HSE06 run on rhombohedral Ac1 F6 Ga1(11-20) in R-3m, #166, 3.6-Å-thick slab finished: mean nearest-neighbor separation = 1.976 Å, distance between the top and bottom atomic planes of the slab = 2.526 Å, minimum nearest-neighbour distance = 1.897 Å
r2SCAN+SOC run on hexagonal Au5 Ta1(10-10) in P-62m, #189, 12.8-Å-thick slab (remark: doubtful: it includes the strain energy of another functional's geometry) finished: surface energy γ = 1.42 J m⁻²